1. V_O–H complex near the m-HfO2(001)/a-SiO2 interface, 0.2 Å from interface 1 in m-HfO2: HSE06 (remark: one site in one model; the defect moves or rebonds away from this site; its depth differs with its charge; this method missed its lab check) isotropic 177Hf hyperfine parameter at the most spin-polarized atom in charge state 0 330.0 MHz
2. O vacancy near the interface of amorphous HfO2 on monolayer WS2, 6.1 Å from interface 2 in a-HfO2, coordinated by 3 Hf: HSE06+D3(BJ) (remark: one site in one model; this method missed its lab check) isotropic 177Hf hyperfine parameter at the most spin-polarized atom in charge state +1 658.1 MHz